compound & case & theory & remark & result \\
\hline
H2S adsorbed on bare TaC(100) & coverage 0.78 per nm², intact & r2SCAN+rVV10 & this method missed its lab check & adsorption energy E$_{ads}$ (negative = exothermic) -0.79 eV \\
surface reaction CCHCH(O)CC_ads → CCCHO_ads + CHC_ads over Ru(10$\bar{1}$5) & - & rev-vdW-DF2 & not checked against measurements & reaction energy E$_{rxn}$, non-interacting separate adsorbates -0.69 eV \\
gaseous InCl2I⁻ & doublet, anion of: dichloroiodoindium & ωB97X-D3(BJ) & - & zero-point vibrational energy 0.062 eV \\
β-Ga$_{2}$O$_{3}$ & In at the Ga position, octahedral Ga site, neutral charge state & GGA-PBEsol & - & In–O distance (5th to 6th nearest O atoms) 2.20 Å; bond-stretching force constant k between In and its 5th through 6th closest O atoms 4.3 eV/Å² \\